Simulation summary

Sc<sub>4</sub>Ir<sub>2</sub>Pt (R-3m), neutral missing Ir atom, 28-site supercell, all Δμ = 0 relative to the elemental phases / GGA-PBEsol / formation energy E<sub>f</sub> 2.9 eV
Ba2MgSeO6 (Fm-3m), neutral O vacancy, 40-atom cell, from the pure elements / r2SCAN meta-GGA / formation energy E<sub>f</sub> 2.5 eV
Ga<sub>4</sub>Al<sub>2</sub>P<sub>3</sub>Sb<sub>3</sub> (Pm), neutral missing P atom (site 1 of 3), 24-site supercell, all Δμ = 0 relative to the elemental phases / r2SCAN+D3(BJ)-ATM / formation energy E<sub>f</sub> 3.4 eV
Sr4TiCoO8 (Cmmm), neutral Sr vacancy (site 2 of 2), 28-atom cell, from the pure elements / GGA-PBEsol / formation energy E<sub>f</sub> 7.7 eV
Mg<sub>6</sub>CoSn<sub>2</sub> (P-62m), neutral Sn antisite on the Mg site (13-fold site), 27-site supercell, all Δμ = 0 relative to the elemental phases / GGA-PBEsol (remark: doubtful: a label or description may not fit the structure that was computed) / formation energy E<sub>f</sub> 0.0 eV
ordered Ge<sub>0.125</sub>Si<sub>0.875</sub> (C2/m), neutral missing Si atom (site 1 of 7), in the germanium-rich limit, using a cell of 48 atoms / r2SCAN meta-GGA (remark: doubtful: it includes the strain energy of another functional's geometry) / formation energy E<sub>f</sub> 4.1 eV
TaPt<sub>2</sub>SSe<sub>5</sub> (P3m1), neutral Ta interstitial, 36-site supercell, all Δμ = 0 relative to the elemental phases / rVV10 / formation energy E<sub>f</sub> 0.6 eV
HfTiFeIr (F-43m), neutral Hf-on-Ir antisite, 32-atom cell, from the pure elements / SCAN+rVV10 (remark: doubtful: it includes the strain energy of another functional's geometry) / formation energy E<sub>f</sub> 4.3 eV
Cu4In3GaO8 (P2/m), neutral O vacancy (site 2 of 4), 32-atom cell, from the pure elements / r2SCAN meta-GGA / formation energy E<sub>f</sub> 4.2 eV
HfTa<sub>3</sub>C<sub>4</sub> (Cmmm), neutral Ta antisite on the Hf site, 32-site supercell, all Δμ = 0 relative to the elemental phases / r2SCAN+D3(BJ)-ATM / formation energy E<sub>f</sub> 1.0 eV
ordered W<sub>0.75</sub>Mo<sub>0.25</sub>S<sub>0.25</sub>Se<sub>1.75</sub> (Pm), neutral missing Se atom (site 4 of 7), 24-site supercell, all Δμ = 0 relative to the elemental phases / PET-OMat-S (machine-learned potential) (remark: doubtful: it includes the strain energy of another functional's geometry) / formation energy E<sub>f</sub> 2.9 eV
Ag<sub>7</sub>Cu (P4/mmm), neutral missing Cu atom, in the copper-rich limit, using a cell of 32 atoms / r2SCAN+SOC (remark: doubtful: it includes the strain energy of another functional's geometry) / formation energy E<sub>f</sub> 0.4 eV
Ba<sub>2</sub>SnBi<sub>2</sub> (P4/mbm), neutral interstitial H atom, 30-site supercell, all Δμ = 0 relative to the elemental phases / GGA-PBEsol (remark: doubtful) / formation energy E<sub>f</sub> 0.1 eV
In4Ga2AlP7 (Cm), neutral Ga vacancy (site 1 of 2), 42-atom cell, from the pure elements / r2SCAN+rVV10 / formation energy E<sub>f</sub> 5.0 eV
RuNiCuAl3 (P3m1), neutral Cu vacancy, 36-atom cell, from the pure elements / GGA-PBEsol / formation energy E<sub>f</sub> 0.4 eV
GaAl5As3Sb3 (Cm), neutral Sb vacancy (site 3 of 3), 24-atom cell, from the pure elements / PBEsol+D3(BJ) (remark: doubtful: it includes the strain energy of another functional's geometry) / formation energy E<sub>f</sub> 3.4 eV